Simulation summary

r2SCAN+rVV10 gives the (101) facet of Ti4IrCo in P4/mmm (11.5 Å thin film) a work function of 3.3 eV. DFT-r2SCAN gives Co2Ni3PtCu8 in C2 (remark: doubtful: it includes the strain energy of another functional's geometry) an energy of mixing from CoPt2Cu4 and CoNi2Cu4 in the Immm structure of 2.886 meV/atom. DFT-r2SCAN gives neutral Sc on the Sb site (site 1 of 2) in Sc4Sb2PS in P2/m (periodic cell with 32 atoms) a mean outward shift of the defect site's first shell of neighbours of 0.229 Å and a largest shift of a host atom of 0.267 Å. HISS predicts that the (010) facet of Ti3TaW4 in Cmm2 (9.0 Å thin film) has a calculated band gap of 0.0 eV. SOGGA gives Pb5SnS5Te in P3m1 a calculated gap between filled and empty levels of 0.000 eV. DFT-r2SCAN gives a neutral Sc-on-Co antisite in ScCoIn5 in P4/mmm (28-atom cell, from the pure elements) a formation energy of 0.8 eV. DFT-r2SCAN predicts that B substituting for Si (site 2 of 3) in ordered Sn0.1875Si0.3125Ge0.5 in I-4 (site fraction 1/10) has a lattice constant a of 5.712 Å, a lattice constant c of 22.73 Å, a mean distance from the doped site to its 4 nearest neighbours of 2.147 Å and a change in volume per atom of -2.522 %. DFT-PBEsol gives Mn2NiPd in P4/mmm a lattice constant a of 2.835 Å, a density of 8.649 g/cm³, a mean distance to the nearest neighbour of 2.592 Å, a mean distance from Pd to its 12 nearest neighbours of 2.673 Å and a mean distance from Ni to its 12 nearest neighbours of 2.673 Å. DFT-PBEsol predicts that SrLa2S2F4 in I4/mmm has an elastic Debye temperature of 379.2 K. rev-vdW-DF2 predicts that SnSi6C in Cm has a calculated band gap of 0.0 eV. DFT-PBEsol predicts that a neutral vacant Co site (site 5 of 5) in NbCo3 in P3m1 (supercell of 36 atoms, under cobalt-rich conditions) (remark: not the ground state) has a formation energy of 2.0 eV. SevenNet-l3i5 (machine-learned potential) gives a neutral S self-interstitial in HfZrCS in R3m (relative to the pure elements, supercell of 28 atoms) a formation energy of 5.1 eV. DFT-r2SCAN gives Pb substituting for Mg in MgRh2 in Fd-3m (12.5% Pb doping) a lattice constant a of 7.269 Å, a mean distance from the doped site to its 16 nearest neighbours of 3.080 Å and a change in volume per atom of 1.287 %. rev-vdW-DF2 gives a 2D slab of BeTlSbCl6 in P3 (thickness of 2 layers) a cleavage energy of 0.5 J/m2. DFT-PBEsol predicts that the (010) facet of Y3Au2Zn3 in Cmcm (10.3 Å thin film) has a density of states within about 0.2 eV of the Fermi level of 0.902 states/eV per atom. DFT (LDA) predicts that a neutral F interstitial in RbMgIrCl6 in P312 (relative to the pure elements, supercell of 27 atoms) (remark: doubtful: it includes the strain energy of another functional's geometry) has a formation energy of -1.8 eV. HISS predicts that a 2D slab of Pt3NiO8 in R-3m (1-layer-thick film) has a calculated band gap of 2.9 eV. WC gives Ti2TaSi4Ge2 in C2 (remark: doubtful: it includes the strain energy of another functional's geometry) an energy of mixing from Ti2TaGe6 and Ti2TaSi6 in the C222 structure of 14.47 meV/atom. DFT-r2SCAN gives a neutral vacant Ga site (site 5 of 6) in Ga8N7P in Cm (periodic cell with 32 atoms) (remark: doubtful: the moment doesn't fit the electron count, so bands are partly filled on this k-mesh) a net spin moment of the cell of 1.653 μB and a largest spin moment on one atom of 0.522 μB. DFT (LDA) predicts that a 2D slab of ordered CuS0.5Te0.5 in P4mm (1-layer-thick film) (remark: doubtful) has a work function of 6.1 eV. DFT-PBEsol predicts that a neutral vacant Sr site in Sr2Zn7In in P-4m2 (periodic cell with 30 atoms) has a density of states within about 0.4 eV of the Fermi level of 0.483 states/eV per atom. DFT-PBEsol gives the (100) facet of BeHgS2 in Pna21 (12.8 Å thin film) a surface energy of 0.4 J/m2. r2SCAN+SOC predicts that the (110) facet of VRh3Ga2 in P4/mmm (4.0 Å thin film) (remark: doubtful: it includes the strain energy of another functional's geometry) has a surface energy of 2.0 J/m2. PBEsol+SOC predicts that α′-Ag3In (remark: doubtful) has a density of states within about 0.4 eV of the Fermi level of 0.314 states/eV per atom. PET-OMat-S (machine-learned potential) predicts that a neutral Au-on-Pd antisite in PdAuAg4 in C2/m (36-atom cell, from the pure elements) has a formation energy of 0.1 eV. DFT-PBEsol predicts that a neutral Zn interstitial in LaScZn2 in P4/mmm (32-atom cell, from the pure elements) has a formation energy of 1.5 eV. DFT-PBEsol gives a (110) film of Sc4PdIn3 (about 9 Å thick (on the ordered crystal's own axes)) a work function of 3.8 eV. DFT-HSE06 predicts that CeNiB4 in I4/mmm (remark: doubtful: it includes the strain energy of another functional's geometry) has a formation energy of -0.6 eV/atom. DFT-r2SCAN gives the (010) facet of ScO2 in C2/m (5.0 Å thin film) an electron affinity of 1.7 eV. SG4 predicts that Mg5Zr2Ta2 in Immm has a density of states within about 0.4 eV of the Fermi level of 0.669 states/eV per atom and an energy of mixing from Mg5Zr4 and Mg5Ta4 in the I4/mmm structure of 21.85 meV/atom. DFT-PBEsol predicts that K3NbSe2Te2 in Fmm2 has a volume of 35 Å³/atom. DFT-r2SCAN predicts that CuAgHgSiSe2Te2 in Aem2 has an onset of strong absorption (10 per μm) of 1.603 eV, a reflectance at 589 nm of 33.98 %, a refractive index at 193 nm of 1.887 and an extinction coefficient at 193 nm of 1.782.